Simulation summary

Crystal & Symmetry & System & Method & Remark & Result \\
\hline
HZO & No. 7 & carbon–carbon complex (C_O–C_O), atomically ordered alloy, global-minimum geometry for each charge state q & r2SCAN & its two charges lie on unlike sites or axes; not checked against measurements & transition level above valence band (+2/0) 2.63 eV; pressure coefficient of the transition level's height above the valence band (+2/0) -1 meV/GPa; pressure coefficient of the transition level's depth below the conduction band (+2/0) 14 meV/GPa \\
an extra Ni atom in amorphous Al3O3N & - & mean over cells' lowest sites & HSE06 on r2SCAN geometries & not checked against measurements; a learned potential made the glass & transition level above valence band (+3/+2) 0.52 eV; transition level above valence band (+2/+1) 2.04 eV; transition level above valence band (+1/0) 3.21 eV; transition level above valence band (0/-1) 4.22 eV \\
β-Ga2O3 & C2/m & Bi on Ga's site, on the Ga site with 6 O neighbours at a mean 2.00 Å, net spin 0 μB at charge +2 and 1 μB at charge +1 & HISS & this method missed its lab check & transition level above valence band (+2/+1) 2.73 eV; transition level below conduction band (+2/+1) 2.66 eV \\
CO-for-S substitution in a free-standing octahedral (1T) HfS2 monolayer & - & - & r2SCAN+rVV10 & one charge is never the lowest in HSE06 (negative U); such values missed their lab check & transition level above valence band (+2/+1) 0.85 eV; transition level below conduction band (+2/+1) 0.77 eV; transition level relative to the vacuum level (+2/+1) -5.86 eV \\
tetragonal InAlP2 & No. 115 & zirconium dopant on an aluminum site (Zr_Al) & DD-RSH-CAM & less sure for a partly filled d or f shell; this method missed its lab check & transition level above valence band (+1/0) 1.54 eV; transition level below conduction band (+1/0) 0.83 eV; transition level above valence band (0/-1) 2.20 eV; transition level below conduction band (0/-1) 0.17 eV \\
hexagonal lanthanum oxide & - & carbon dopant on an oxygen site (C_O), μ_tot(q = +1) = 1 μB, μ_tot(q = 0) = 2 μB, q = 0 in a metastable atomic configuration & DD-r2SCAN & one charge is never the lowest (negative U) & transition level above valence band (+1/0) 4.86 eV; transition level below conduction band (+1/0) 1.17 eV \\
cubic MgZn7Se8 & No. 216 & interstitial gold atom (Au_i), atomically ordered alloy & DD-RSH-CAM & a lower state may be missing; spin-orbit coupling matters here, and is left out; less sure for a partly filled d or f shell; a charge may not be stable; this method missed its lab check & transition level above valence band (+1/0) 2.82 eV; transition level below conduction band (+1/0) 0.38 eV; transition level above valence band (0/-1) 3.02 eV; transition level below conduction band (0/-1) 0.18 eV \\
o-hafnium oxide & No. 29 & tantalum–hydrogen complex (Ta_Hf–H_i), ground-state configuration in each charge state & HSE06 & not checked against measurements & transition level above valence band (0/-1) 4.83 eV; pressure coefficient of the transition level's height above the valence band (0/-1) 22 meV/GPa; pressure coefficient of the transition level's depth below the conduction band (0/-1) -13 meV/GPa \\
cubic Ga3AlP4 & No. 215 & titanium dopant on a gallium site (Ti_Ga), atomically ordered alloy & G0W0@r2SCAN + r2SCAN relaxation energies & less sure for a partly filled d or f shell; not converged with the cell's size; not checked against measurements & transition level above valence band (+1/0) 1.16 eV \\
zircon-type ZrSiO4 & - & interstitial tantalum atom (Ta_i) & G0W0@r2SCAN + r2SCAN relaxation energies & a lower state may be missing; spin-orbit coupling matters here, and is left out; less sure for a partly filled d or f shell; an unsure finite-size correction; the host's gap may be too narrow; not converged with the cell's size; not checked against measurements & transition level above valence band (+5/+4) 2.73 eV; transition level above valence band (+4/+3) 3.12 eV; transition level above valence band (+3/+2) 3.93 eV \\
C & Fd-3m & S on C's site next to interstitial H, in its lowest form at each charge & r2SCAN & one charge would lose its carrier to a band & transition level above valence band (0/-1) 4.58 eV; pressure coefficient of the transition level's height above the valence band (0/-1) 6 meV/GPa; pressure coefficient of the transition level's depth below the conduction band (0/-1) -1 meV/GPa \\
cristobalite-like germanium diselenide & No. 122 & interstitial tungsten atom (W_i) & HSE06 & a lower state may be missing; spin-orbit coupling matters here, and is left out; less sure for a partly filled d or f shell; a charge may not be stable; the host's gap may be too narrow; this method missed its lab check & transition level above valence band (-3/-4) 2.23 eV; transition level below conduction band (-3/-4) 0.21 eV \\
bixbyite indium oxide & - & tin–oxygen complex (Sn_In–O_i), ground-state configuration in each charge state & r2SCAN & the pair may not be bound; one charge would lose its carrier to a band; not checked against measurements & transition level above valence band (+2/+1) -0.23 eV; pressure coefficient of the transition level's height above the valence band (+2/+1) -14 meV/GPa; pressure coefficient of the transition level's depth below the conduction band (+2/+1) 48 meV/GPa \\
CuAu-type InGaAs2 & - & iridium dopant on a gallium site (Ir_Ga), atomically ordered alloy, global-minimum geometry for each charge state q & DD-r2SCAN & the spin is unsure; not checked against measurements & transition level above valence band (+1/0) 0.39 eV; pressure coefficient of the transition level's height above the valence band (+1/0) -6 meV/GPa; pressure coefficient of the transition level's depth below the conduction band (+1/0) 106 meV/GPa \\
cubic Mg3CdTe4 & No. 215 & interstitial carbon atom (C_i), atomically ordered alloy & G0W0@r2SCAN + r2SCAN+rVV10 relaxation energies & a lower state may be missing; spin-orbit coupling matters here, and is left out; a charge may not be stable; the host's gap may be too narrow; not converged with the cell's size; not checked against measurements & transition level above valence band (+2/+1) 0.66 eV; transition level above valence band (-1/-2) 2.89 eV \\
wurtzite aluminum nitride & No. 186 & calcium–zinc complex (Ca_Al–Zn_Al), ground-state configuration in each charge state & DD-r2SCAN & not checked against measurements & transition level above valence band (0/-1) 1.45 eV; pressure coefficient of the transition level's height above the valence band (0/-1) 1 meV/GPa; pressure coefficient of the transition level's depth below the conduction band (0/-1) 42 meV/GPa \\
diamond-cubic Ge & Fd-3m & N on Ge's site next to Si on Ge's site, in its lowest form at each charge & r2SCAN & one charge would lose its carrier to a band & transition level above valence band (+1/0) -0.16 eV; pressure coefficient of the transition level's height above the valence band (+1/0) 35 meV/GPa; pressure coefficient of the transition level's depth below the conduction band (+1/0) 12 meV/GPa \\
tetragonal lead titanate & - & interstitial manganese atom (Mn_i) & DD-RSH-CAM & a lower state may be missing; less sure for a partly filled d or f shell; a charge may not be stable; an unsure finite-size correction; this method missed its lab check & transition level above valence band (+7/+3) 0.00 eV; transition level below conduction band (+7/+3) 3.86 eV \\
Cr_ad on free-standing ML phosphorene & - & - & dielectric-dependent range-separated hybrid r2SCAN & the same atoms are lower as another defect; such values missed their lab check & transition level above valence band (+1/0) 1.09 eV; transition level below conduction band (+1/0) 1.06 eV; transition level relative to the vacuum level (+1/0) -4.67 eV \\
m-zirconia & - & carbon–niobium complex (C_O–Nb_Zr), ground-state configuration in each charge state & DD-r2SCAN & not checked against measurements & transition level above valence band (-1/-2) 5.23 eV; pressure coefficient of the transition level's height above the valence band (-1/-2) 29 meV/GPa; pressure coefficient of the transition level's depth below the conduction band (-1/-2) -27 meV/GPa \\
Aurivillius-phase strontium bismuth tantalate & No. 36 & nitrogen dopant on an oxygen site (N_O), site 8b, first coordination shell 1 × Ta, average site–Ta distance 1.89 Å & HSE06 & an unsure finite-size correction; the host's gap is unsure; not checked against measurements & transition level above valence band (+5/-1) 2.00 eV; transition level below conduction band (+5/-1) 1.75 eV \\
MgZnSe2 & P-4m2 & P on Mg's site, an ordered alloy & HSE06 & a charge may not be stable; the host's gap may be too narrow & transition level above valence band (+3/+2) 0.58 eV; transition level below conduction band (+3/+2) 2.36 eV; transition level above valence band (+2/+1) 0.75 eV; transition level below conduction band (+2/+1) 2.19 eV \\
cubic Y2O3 & Ia-3 & Al on Y's site next to Hf on Y's site, in its lowest form at each charge & DD-r2SCAN & not checked against measurements & transition level above valence band (0/-1) 6.36 eV; pressure coefficient of the transition level's height above the valence band (0/-1) 80 meV/GPa; pressure coefficient of the transition level's depth below the conduction band (0/-1) -51 meV/GPa \\
corundum (alumina) & - & zirconium–hydrogen complex (Zr_Al–H_i), ground-state configuration in each charge state & HSE06 & the pair may not be bound; not checked against measurements & transition level above valence band (+2/0) 4.26 eV; pressure coefficient of the transition level's height above the valence band (+2/0) -11 meV/GPa; pressure coefficient of the transition level's depth below the conduction band (+2/0) 62 meV/GPa \\
zincblende gallium phosphide & No. 216 & interstitial boron atom (B_i) & DD-RSH-CAM & a lower state may be missing; this method missed its lab check & transition level above valence band (+1/-1) 1.50 eV; transition level below conduction band (+1/-1) 0.81 eV \\
C-type scandium oxide & - & fluorine dopant on an oxygen site (F_O), spin magnetic moments of 0 and 1 μB in charge states +1 and 0, respectively & r2SCAN & this method missed its lab check & transition level above valence band (+1/0) 4.42 eV; transition level below conduction band (+1/0) 0.02 eV \\
an adatom of Ag on free-standing monolayer InSe & - & - & rev-vdW-DF2 & a carrier spreads over the cell; its spin or shape changed in this method; such values missed their lab check & transition level above valence band (0/-1) 1.82 eV; transition level below conduction band (0/-1) -0.36 eV; transition level relative to the vacuum level (0/-1) -4.33 eV \\
ZB indium phosphide & - & ruthenium dopant on an indium site (Ru_In), spin magnetic moments of 0 and 1 μB in charge states +1 and 0, respectively & HISS & this method missed its lab check & transition level above valence band (+1/0) 0.86 eV; transition level below conduction band (+1/0) 0.87 eV \\
C on Se's site beside a vacancy of Se across the layer in free-standing monolayer 2H-MoSe2 & - & - & dielectric-dependent range-separated hybrid r2SCAN & such values missed their lab check & transition level above valence band (+1/0) 0.16 eV; transition level below conduction band (+1/0) 2.28 eV; transition level relative to the vacuum level (+1/0) -5.83 eV; transition level above valence band (0/-1) 1.75 eV; transition level below conduction band (0/-1) 0.69 eV; transition level relative to the vacuum level (0/-1) -4.24 eV \\
zincblende aluminum phosphide & - & manganese dopant on an aluminum site (Mn_Al) & DD-RSH-CAM & less sure for a partly filled d or f shell; this method missed its lab check & transition level above valence band (+1/0) 0.23 eV; transition level below conduction band (+1/0) 2.26 eV; transition level above valence band (0/-1) 0.68 eV; transition level below conduction band (0/-1) 1.81 eV \\
wurtzite zinc oxide & - & indium–hydrogen complex (In_Zn–H_i), μ_tot(q = +1) = 1 μB, μ_tot(q = 0) = 0 μB, q = 0 in a metastable atomic configuration & DD-r2SCAN & one charge is never the lowest (negative U); the pair isn't bound at some charges & transition level above valence band (+1/0) 2.84 eV; transition level below conduction band (+1/0) 0.51 eV \\
4H-silicon carbide & No. 186 & magnesium–phosphorus complex (Mg_Si–P_Si), ground-state configuration in each charge state & HSE06 & not checked against measurements & transition level above valence band (0/-1) 0.84 eV; pressure coefficient of the transition level's height above the valence band (0/-1) 1 meV/GPa; pressure coefficient of the transition level's depth below the conduction band (0/-1) 1 meV/GPa \\